Computed values

Calculations on K2AgBi (Cmcm, no. 63) (+1.5% uniaxial strain along [100]) with DFT (PBE) yield a longest distance from Bi to its first shell of neighbours of 2.819 Å and a mean transverse strain of -0.207 %. Calculations on parkerite-type Pd3Bi2Se2 (+2% biaxial strain in the (010) plane) with DFT (PBEsol) yield a longest distance from Bi to its first shell of neighbours of 3.082 Å and a strain normal to the (010) plane of -1.883 %. With PBE+D3(BJ), we obtain for In5GaSbBi5 (Pmm2, no. 25) (+2% uniaxial strain along [010]) a longest distance from Bi to its first shell of neighbours of 3.149 Å and a mean transverse strain of -0.761 %. Calculations on β-bismuth monoiodide (C2/m, no. 12) (+3% biaxial strain in the (001) plane) with PBE+D3(BJ) yield a longest distance from Bi to its first shell of neighbours of 3.147 Å and a strain normal to the (001) plane of -1.972 %. Calculations on ZnBi (Pbca, no. 61) (-0.8% biaxial strain in the (001) plane) with DFT (PBEsol) yield a longest distance from Bi to its first shell of neighbours of 3.009 Å and a strain normal to the (001) plane of 0.759 %. With DFT (PBE), we obtain for GeBiSbTe4 (C2/m, no. 12) (-1% biaxial strain in the (001) plane) a longest distance from Bi to its first shell of neighbours of 3.355 Å and a strain normal to the (001) plane of 0.959 %. With DFT (PBEsol), we obtain for Ni2GaBi (Pmc2_1, no. 26) (-2.4% uniaxial strain along [001]) a longest distance from Bi to its first shell of neighbours of 2.668 Å and a mean transverse strain of 1.011 %. With DFT (PBE), we obtain for Ba2BiTaO6 (Pmm2) (+1.5% biaxial strain in the (100) plane) a longest distance from Bi to its first shell of neighbours of 2.492 Å and a strain normal to the (100) plane of -0.624 %. Calculations on LiBiV2O7 (C2, no. 5) (+0.8% uniaxial strain along [001]) with DFT (PBEsol) yield a longest distance from Bi to its first shell of neighbours of 2.463 Å and a mean transverse strain of -0.287 %. Calculations on AgBi2S3Br (P2_1/m, no. 11) (+2.4% uniaxial strain along [100]) with DFT (PBEsol) yield a longest distance from Bi to its first shell of neighbours of 3.336 Å and a mean transverse strain of -0.796 %. Calculations on BiSbAs2O10 (P-1, no. 2) (-1% biaxial strain in the (100) plane) with DFT (PBE) yield a longest distance from Bi to its first shell of neighbours of 2.179 Å and a strain normal to the (100) plane of 0.508 %. Calculations on Bi4AsO4I (C2/m, no. 12) (-1.5% uniaxial strain along [001]) with r2SCAN meta-GGA yield a longest distance from Bi to its first shell of neighbours of 2.449 Å and a mean transverse strain of 0.331 %. Calculations on bismuth-IV (+1.5% biaxial strain in the (100) plane) with DFT (PBEsol) yield a longest distance from Bi to its first shell of neighbours of 3.610 Å and a strain normal to the (100) plane of -1.587 %. With PBE+D3(BJ), we obtain for Bi2Sb2P3I3 (Cm, no. 8) (+1% biaxial strain in the (001) plane) a longest distance from Bi to its first shell of neighbours of 2.679 Å and a strain normal to the (001) plane of -1.347 %. With PBE+D3(BJ), we obtain for Bi2Sb2Se3Te3 (Cm, no. 8) (at 3 GPa) a longest distance from Bi to its first shell of neighbours of 3.207 Å and a change in volume of -6.055 %. Calculations on Bi4Sb2Te9 (C2/m) (+1.5% biaxial strain in the (001) plane) with PBE+D3(BJ) yield a longest distance from Bi to its first shell of neighbours of 3.257 Å and a strain normal to the (001) plane of -1.662 %. Calculations on PdAuBi8 (C222, no. 21) (-2.25% uniaxial strain along [010]) with DFT (PBEsol) yield a longest distance from Bi to its first shell of neighbours of 3.623 Å and a mean transverse strain of 0.762 %. With DFT (PBEsol), we obtain for Ni3Sn2Bi2 (Cm, no. 8) (-1% biaxial strain in the (010) plane) a longest distance from Bi to its first shell of neighbours of 2.775 Å and a strain normal to the (010) plane of 0.981 %. Calculations on Cu2BiSbS4 (P2_1/m, no. 11) (-1.2% uniaxial strain along [010]) with DFT (PBE) yield a longest distance from Bi to its first shell of neighbours of 2.681 Å and a mean transverse strain of 0.364 %. Calculations on Ge4ScBi3Te10 (Pm, no. 6) (-0.75% biaxial strain in the (001) plane) with r2SCAN meta-GGA yield a longest distance from Bi to its first shell of neighbours of 3.683 Å and a strain normal to the (001) plane of 0.418 %. With DFT (PBE), we obtain for β-BiPd (+1.5% uniaxial strain along [100]) a longest distance from Bi to its first shell of neighbours of 3.260 Å and a mean transverse strain of -0.639 %. With DFT (PBE), we obtain for Ba2ZnAsBi (Ima2, no. 46) (+0.8% uniaxial strain along [100]) a longest distance from Bi to its first shell of neighbours of 2.911 Å and a mean transverse strain of -0.144 %. Calculations on BiSb3SeTe5 (Cm, no. 8) (-3% biaxial strain in the (100) plane) with PBE+D3(BJ) yield a longest distance from Bi to its first shell of neighbours of 3.128 Å and a strain normal to the (100) plane of 3.270 %. Calculations on Bi3SbPO4Cl (Cm) (+1.2% biaxial strain in the (001) plane) with DFT (PBE) yield a longest distance from Bi to its first shell of neighbours of 2.370 Å and a strain normal to the (001) plane of -0.756 %.